Simulation summary

At the HSE06 hybrid DFT level, MgAu2S4 in I41/a shows a highest zone-centre vibration of the computed cell of 387.3 cm⁻¹. According to MACE-MPA-0 (machine-learned potential), hexagonal Nb2Cu3Ag in No. 187 has a highest zone-centre vibration of the computed cell of 233.7 cm⁻¹ and an energy of mixing from NbCu2 and NbAg2 in the P6/mmm structure of 35.02 meV/atom. According to DFT-LDA, orthorhombic Y2SeSTe in No. 44 has a highest zone-centre vibration of the computed cell of 272.6 cm⁻¹. At the r2SCAN meta-GGA level, tetragonal MgMnO2 in No. 123 (remark: not the ground state) shows a highest zone-centre vibration of the computed cell of 563.6 cm⁻¹ and a largest spin moment on one atom of 4.379 μB. According to HSE06 hybrid DFT, monoclinic LiAg2NbSe2S2 in No. 3 has a highest zone-centre vibration of the computed cell of 437.1 cm⁻¹ and an energy of mixing from LiAg2NbSe4 and LiAg2NbS4 in the P-42m structure of -2.247 meV/atom. At the MACE-MPA-0 (machine-learned potential) level, orthorhombic tungsten diboride (WB2) in No. 65 shows a highest zone-centre vibration of the computed cell of 870.7 cm⁻¹. At the DFT-LDA level, Ba2CaSeO6 in Fm-3m shows a highest zone-centre vibration of the computed cell of 729.7 cm⁻¹. According to PET-OMAD-S (machine-learned potential), triclinic SrAuIn in No. 2 has a highest zone-centre vibration of the computed cell of 143.9 cm⁻¹. At the r2SCAN meta-GGA level, monoclinic Y5Ta2O12 in No. 12 shows a highest zone-centre vibration of the computed cell of 770.6 cm⁻¹. At the MACE-MPA-0 (machine-learned potential) level, CaCl2-type ruthenium(IV) oxide shows a highest zone-centre vibration of the computed cell of 571.5 cm⁻¹. According to r2SCAN meta-GGA, Ir3PtSn8 in Pm-3m has a highest zone-centre vibration of the computed cell of 179.7 cm⁻¹. According to PET-OMAD-S+D3(BJ) (machine-learned potential), BiAs3S6 in Pmc21 has a highest zone-centre vibration of the computed cell of 349.2 cm⁻¹. At the DFT (PBEsol) level, orthorhombic CsAgSiC in No. 40 shows a highest zone-centre vibration of the computed cell of 1206 cm⁻¹. According to MACE-MPA-0 (machine-learned potential), SrCaPt2Ga in C2 has a highest zone-centre vibration of the computed cell of 187.4 cm⁻¹ and an energy of mixing from Ca2Pt2Ga and Sr2Pt2Ga in the Immm structure of 10.94 meV/atom. According to r2SCAN meta-GGA, tetragonal ordered ZrRhAs0.5P0.5 in No. 115 has a highest zone-centre vibration of the computed cell of 291.8 cm⁻¹ and an energy of mixing from ZrRhAs and ZrRhP in the F-43m structure of 4.460 meV/atom. At the HSE06 hybrid DFT level, KLiBe2P2 in C2/m shows a highest zone-centre vibration of the computed cell of 660.1 cm⁻¹.